DFT results

Compound, System, Functional, Remark, Shift on doping of the fourth-lowest level into which the conduction band edge splits (majority spin) [eV], Spectral weight of the fourth-lowest level into which the conduction band edge splits (majority spin) [%]
HfS2 in space group P-3m1 doped to 6.2×10²⁰ cm⁻³ with Ta on the Hf sublattice (4.17% of sites), "bulk layered crystal, periodic array of neutral dopants, at the undoped r2SCAN+rVV10 lattice, site symmetry -3m, no spin-orbit coupling", TASK on r2SCAN+rVV10 geometries, "not checked against measurements; another form is close in energy, and other methods may prefer it", 0.513, 9